DD-r2SCAN gives P_Si–H_i in α-quartz silica (space group P3_221) (net spin 0 μB at charge 0 and 1 μB at charge -1) (remark: one charge is never the lowest (negative U); one vibration describes it poorly; such values missed their lab check) a Huang-Rhys parameter for charge state 0, from the relaxed geometry of charge state -1 of 88, an effective vibrational quantum ħΩ at charge 0 along the generalized coordinate Q between charge states 0 and -1 of 26 meV, an effective vibrational quantum ħΩ at charge -1 along the generalized coordinate Q between charge states 0 and -1 of 36 meV and a luminescence band width at 0 K for capture of a hole by the defect with charge -1 of 0.67 eV.
HISS gives the Br_O defect in beta-gallium oxide (space group C2/m) (on the O site with 3 Ga neighbours at a mean 1.91 Å, net spin 0 μB at charge +3 and 1 μB at charge +2) (remark: one charge is never the lowest (negative U); one vibration describes it poorly; from an extrapolated curve; such values missed their lab check) a Huang-Rhys parameter for charge state +3, from the relaxed geometry of charge state +2 of 62.